DFT results

HgMn4PaS8 (R3m) by r2SCAN -> Pa 5f-band center vs. EF (occupied states) -2.02 eV, S 3p orbital occupancy per atom 4.8, S 3p-band center vs. EF (occupied states) -3.17 eV